Simulation summary

According to DFT-LDA, AlLa2Te [Cmcm] (remark: doubtful: it includes the strain energy of another functional's geometry) has a ΔHf of -0.91 eV per atom.
According to r2SCAN meta-GGA, AgGaLaNi [R3m] has a ΔHf of -0.36 eV per atom.
At the GGA-PBEsol level, Ga3LaZn [I-4m2] shows a ΔHf of -0.55 eV per atom.
At the SevenNet-l3i5 (machine-learned potential) level, Ag2Cl3Rb [Immm] shows a ΔHf of -0.99 eV per atom.
At the GGA-PBEsol level, CdSnTe4Zn2 [C2/m] shows a ΔHf of -0.23 eV per atom.
At the PET-MAD-S 1.6 (machine-learned potential) level, BiGe2SbTe5 [Cm] shows a ΔHf of -0.08 eV per atom.
At the MACE-MPA-0 (machine-learned potential) level, AsFe5Si [P4/mmm] (remark: doubtful: it relaxed to a cell whose proportions differ from the given one's by over 8%) shows a ΔHf of -0.09 eV per atom.
According to GGA-PBEsol, zirconium monogermanide [Fm-3m] has a ΔHf of -0.81 eV per atom.
According to SCAN+rVV10, ZrReS2Te2 [P3m1] has a ΔHf of -0.59 eV per atom.
At the r2SCAN+SOC level, Cs2PbS3SeTh [Pm] shows a ΔHf of -1.59 eV per atom.
At the rVV10 level, AlI4Y [C2/m] shows a ΔHf of -1.30 eV per atom.
According to rev-vdW-DF2, AlCuSc2 [Amm2] (remark: doubtful: it includes the strain energy of another functional's geometry) has a ΔHf of -0.32 eV per atom.
At the DFT-LDA level, Bi2O4Pb [R-3m] shows a ΔHf of -1.35 eV per atom.
At the GGA-PBEsol level, ordered Ge0.375Si0.625 [R3m] shows a ΔHf of 0.02 eV per atom.
At the r2SCAN meta-GGA level, SeTe3TiZr [P3m1] (remark: doubtful: it includes the strain energy of another functional's geometry) shows a ΔHf of -0.95 eV per atom.
According to r2SCAN+D3(BJ), Br6Ca2Pb [C2/m] has a ΔHf of -2.08 eV per atom.
According to DFT-LDA, CoRu2 [P-62m] has a ΔHf of 0.09 eV per atom.
At the r2SCAN meta-GGA level, AgCuF8Sr2 [Fmmm] shows a ΔHf of -2.92 eV per atom.
According to MS1, As4MoTa2W [Amm2] (remark: doubtful: it includes the strain energy of another functional's geometry) has a ΔHf of -0.30 eV per atom.
At the HSE06 hybrid DFT level, ordered PbSe0.8Te0.2 [R-3m] shows a ΔHf of -0.58 eV per atom.
According to r2SCAN meta-GGA, Au2Ga2SeTe3 [C2] has a ΔHf of -0.29 eV per atom.
According to r2SCAN+rVV10, Al2N [R-3m] (remark: doubtful: it includes the strain energy of another functional's geometry) has a ΔHf of -0.72 eV per atom.
At the optB88-vdW level, SnSrZn [P63/mmc] shows a ΔHf of -0.60 eV per atom.
At the r2SCAN meta-GGA level, Ag2LaY [Fm-3m] shows a ΔHf of -0.28 eV per atom.
According to r2SCAN-L, BeCd2MgSe4 [P-42m] has a ΔHf of -0.88 eV per atom.
At the BEEF-vdW level, Pt7Zn [Fm-3m] shows a ΔHf of -0.19 eV per atom.
According to PET-OMat-S (machine-learned potential), AlIn5P6 [P-31m] has a ΔHf of 0.03 eV per atom.
According to TM, GaHfIrRu [F-43m] has a ΔHf of -0.83 eV per atom.
At the DFT-LDA level, PtSe4Ti [P-3m1] shows a ΔHf of -0.76 eV per atom.
According to r2SCAN meta-GGA, As3PSn4Sr4 [Cm] has a ΔHf of -0.69 eV per atom.
At the GGA-PBEsol level, Al4NPSb2 [Pm] shows a ΔHf of -0.32 eV per atom.
According to HSE06 hybrid DFT, CsNaTe [P-6m2] has a ΔHf of -1.07 eV per atom.